excess oxygen atom in a-TiB2, single-cell result, rate-determining transition state of the easiest path percolating through the periodic cell, local environment B 1.45, Ti 1.95, Ti 2.06, Ti 2.43 Å, without zero-point energy / RPBE on rescaled r2SCAN geometries (remark: not checked against measurements; the glass itself settled at a saddle, which makes this unsure; an unconverged hop may be higher; a lower path may have been missed; for H in metallic glasses such barriers are mostly above the measured ones; a learned potential made the glass) / per-atom permeation barrier with respect to gaseous triplet O2 1.00 eV
an extra Ar atom in amorphous Ru50Ta50, in one cell, at the highest saddle of the easiest endless path, with nearby atoms Ru 2.33, Ru 2.45, Ta 2.45, Ta 2.54, Ta 2.71, Ta 3.03 Å away, without zero-point energy / PBEsol on rescaled r2SCAN geometries (remark: not checked against measurements; the chain of hops may not join up in DFT; for H in metallic glasses such barriers are mostly above the measured ones; a learned potential made the glass) / solution energy plus diffusion barrier per atom, from Ar gas 8.58 eV / Ea for diffusion 2.55 eV
an extra He atom in amorphous WSi2, mean over cells, without zero-point energy / PBEsol on rescaled r2SCAN geometries (remark: not checked against measurements; for H in metallic glasses such barriers are mostly above the measured ones; a learned potential made the glass) / solution energy plus diffusion barrier per atom, from He gas 3.60 eV
an extra He atom in amorphous WN, mean over cells, without zero-point energy / RPBE on rescaled r2SCAN geometries (remark: not checked against measurements; for H in metallic glasses such barriers are mostly above the measured ones; a learned potential made the glass) / solution energy plus diffusion barrier per atom, from He gas 3.83 eV / Ea for diffusion 2.88 eV
an extra C atom in amorphous Ti35Al15N50, in one cell, at the highest saddle of the easiest endless path, with nearby atoms N 1.41, N 1.41, Ti 2.08, Ti 2.24, Ti 2.51 Å away, without zero-point energy / PBEsol on rescaled r2SCAN geometries (remark: not checked against measurements; the glass itself settled at a saddle, which makes this unsure; for H in metallic glasses such barriers are mostly above the measured ones; a learned potential made the glass) / permeation barrier per C atom with respect to diamond 2.45 eV
excess bromine atom in a-Ti37Al27C36, in one cell, at the highest saddle of the easiest endless path, with nearby atoms Al 2.44, Al 2.53, Ti 2.55, Ti 2.56, Ti 2.86, Ti 3.25 Å away, without zero-point energy / r2SCAN meta-GGA (remark: not checked against measurements; the chain of hops may not join up in DFT; for H in metallic glasses such barriers are mostly above the measured ones; a learned potential made the glass) / overall activation barrier per atom for permeation from Br2 in the gas phase 2.69 eV